DFT results

## YOs3B2(10-10) surface [P6/mmm]
PBE results
E_surf: 2.4 J/m2

## NaLa8H8S6 [R-3m], (0001) surface
r²SCAN results
E_surf: 0.5 J/m2

## perovskite BaZrS3(101) surface
r²SCAN+rVV10 results
remark: may be polar
E_surf: 0.8 J/m2

## K2Ti2As2H(001) surface [I4/mmm]
r²SCAN+rVV10 results
E_surf: 0.2 J/m2

## fcc Cs(111) surface, another cut
r²SCAN+rVV10 results
remark: perhaps lowered by a distortion
E_surf: 0.1 J/m2

## SrLa2Ir3Sn3 [Amm2], (011) surface
PBE results
E_surf: 0.9 J/m2

## Ta2SiB2(010) surface [Cmmm], another cut
r²SCAN+rVV10 results
E_surf: 2.4 J/m2

## Cs2GeI4(001) surface [I4/mmm]
optB86b-vdW results
E_surf: 0.1 J/m2

## NaCl-type SnAs(111) surface
r²SCAN results
E_surf: 0.3 J/m2

## ThRh(310) surface [Pm-3m]
r²SCAN+rVV10 results
E_surf: 1.3 J/m2

## B2 MgPd(210) surface
r²SCAN results
E_surf: 1.4 J/m2

## Ba2Pd2P2H [P21], (10-1) surface
r²SCAN results
E_surf: 0.6 J/m2